DFT (r2SCAN) predicts that V6RhIr (Pm-3) has a calculated band gap with spin-orbit coupling of 0.00 eV.
DFT (r2SCAN) predicts that Ca2Nb2O7 (Cmc2_1) has an elastic constant (C44) of 20.0 GPa, an elastic constant (C55) of 88.7 GPa and an elastic constant (C66) of 68.1 GPa.